The reaction O-H* + AlMe2(OiPr) → O-AlMe2* + iPrOH (AlMe2(OiPr) = isopropoxodimethylaluminium) at a full inhibitor layer of (dimethylamino)trimethylsilane (bound by SiMe3(NMe2) + H* → SiC3H9* + C2H7N; 2.8 per nm²), less one molecule per cell, on amorphous SiO2 surface with an OH density of 4.1 nm⁻² (in-plane cell area 1.45 nm², pressure of the gas 10 Pa) was studied in transition-state theory on rev-vdW-DF2//r2SCAN+rVV10 (remark: not checked against measurements; from a constrained structure, not a true saddle; one patch of a glass that a learned potential made; the slab has a lower form; the true top may be higher; with estimated vibrations), where its log10 of the net rate per site in s⁻¹ at 150 °C, ignoring competing reactions equals 2.9, its log10 of the net rate per site in s⁻¹ at 250 °C, ignoring competing reactions equals 1.8 and its log10 of the net rate per site in s⁻¹ at 350 °C, ignoring competing reactions equals 1.1.

Within transition-state theory on HSE06-D3(BJ)//r2SCAN+rVV10, the reaction Mo(C6H6)2 → Mo(C6H6)* + C6H6 at a full inhibitor layer of acetic acid (bound by AcOH + NH2* → C2H3O2* + NH3; 4.3 per nm²), less one molecule per cell, on amorphous Si3N4 with 4.3 NH2 and 4.3 NH per nm² (1.16 nm² cell, gas at 10 Pa) (remark: not checked against measurements; a structure isn't fully relaxed; its edge-sharing tetrahedra may be unusually reactive; one patch of a glass that a learned potential made; the slab has a lower form; with estimated vibrations) is found to have a log10 of the net rate per site in s⁻¹ at 150 °C, ignoring competing reactions of -10.8, a log10 of the net rate per site in s⁻¹ at 250 °C, ignoring competing reactions of -8.1 and a log10 of the net rate per site in s⁻¹ at 350 °C, ignoring competing reactions of -6.4.